Calculated properties

SnPd2Te3Se3 (Cm), neutral point defect Va_Te (5-fold site), relative to the pure elements, supercell of 27 atoms by PET-OMAD-S (machine-learned potential) => formation enthalpy 0.6 eV
Au3Ge2 (P-1), (110) surface plane, 8.9 Å slab by r²SCAN-L => vacuum work function 4.7 eV
VTi2CN2 (I4/mmm), point defect Mo_V, 1 in every 5 substituted by HSE06 => energy of substitution 1.5 eV
HfZr2TaSe8 (P2/m), neutral Se vacancy (site 2 of 4), 24-atom cell, from the pure elements by rVV10 => formation enthalpy 3.6 eV
WMoRb2Br12 (R-3m) by PET-OMat-S (machine-learned potential) => formation enthalpy -1.0 eV per atom
CaRh2O6 (P-31m), neutral Rh interstitial, 27-atom cell, from the pure elements by HSE06 (remark: doubtful: it includes the strain energy of another functional's geometry) => formation enthalpy -3.1 eV
Cs2TeI4 (I4/mmm), point defect Bi_Te, 1 in every 4 substituted by r²SCAN+D3(BJ) (remark: doubtful: it includes the strain energy of another functional's geometry) => energy of substitution -0.4 eV
A15 Nb3Pt (Pm-3n) by HSE12s => density of electronic states g(E) within roughly 0.4 eV on either side of the Fermi level 0.911 states/eV per atom
Ni3Mg2B (R-3m), point defect Au_Ni, 1 in every 12 substituted by MS-PBEl (remark: doubtful: it includes the strain energy of another functional's geometry) => energy of substitution 0.0 eV
Mo14WTa (P4/mmm), point defect Hf_Mo (site 3 of 5), 1 in every 28 substituted by r2SCAN => density of electronic states g(E) within roughly 0.4 eV on either side of the Fermi level 0.491 states/eV per atom
AgPtLa2Mg4 (Amm2), (110) surface plane, 9.7 Å slab by r²SCAN+D3(BJ) => vacuum work function 3.5 eV
Mo3Co3Al2 (R32), In substituting for Al, 1 in 8 by BEEF-vdW (remark: doubtful: it includes the strain energy of another functional's geometry) => energy of substitution 1.3 eV
HfIr2Zn (Fm-3m), (110) surface, 8.8 Å film by vdW-DF3-opt2 => vacuum work function 4.8 eV
NiCrGe (Cmcm), neutral point defect O_i, supercell size: 24 atoms by PBEsol => max. displacement of host atoms 0.367 Å
Al2CuCo3 (P4mm), (110) surface plane, 7.9 Å slab by PBEsol => net magnetization 0.6 Bohr magnetons per atom
Sn4Ag (Ccce) by SOGGA (remark: doubtful: it relaxed to a cell whose proportions differ from the given one's by over 8%) => atomic volume 24 Å³/atom